v2-sregTM gives La6RhSb2 in P31m, #157 a D(E) averaged from about 0.4 eV below to about 0.4 eV above EF of 1.243 states/eV per atom. rVV10 gives RuI3 in P-31m a D(E) averaged from about 0.4 eV below to about 0.4 eV above EF of 1.030 states/eV per atom, a spin polarization near the Fermi level of -26.78 % and a largest single-site spin moment (m_max) of 0.516 μ_B. HSE06 predicts that a neutral Zr-on-Al antisite in Zr5AlSb3 in P63/mcm (36-atom cell) has a D(E) averaged from about 0.4 eV below to about 0.4 eV above EF of 0.436 states/eV per atom. r²SCAN predicts that V_O^{×} (next to 2 Ru) in Ba3Ru2ZnO9 in P-3m1, #164 (30-atom cell) (remark: doubtful: the average over energy may be far from the value at the Fermi level itself, and can even change the other way) has a D(E) averaged from about 0.4 eV below to about 0.4 eV above EF of 0.639 states/eV per atom.